PtScSi (Pnma) by r2SCAN -> total magnetic moment per atom 0.00 μB per atom
Mg2OSe (Pmmn) by r2SCAN -> total magnetic moment per atom 0.00 μB per atom
GaLi2Pt3 (P-3m1) by r2SCAN -> total magnetic moment per atom 0.00 μB per atom
PdPb (Pnma) by r2SCAN -> total magnetic moment per atom 0.00 μB per atom
GeLi3MgP3 (Cm) by r2SCAN -> total magnetic moment per atom 0.00 μB per atom
Bi2O5Te (Cmc2_1) by HSE06 -> total magnetic moment per atom 0.00 μB per atom
Ca2MgPd2 (Immm) by r2SCAN -> total magnetic moment per atom 0.00 μB per atom
N3Ti2Zn (C2/m) by r2SCAN -> total magnetic moment per atom 0.00 μB per atom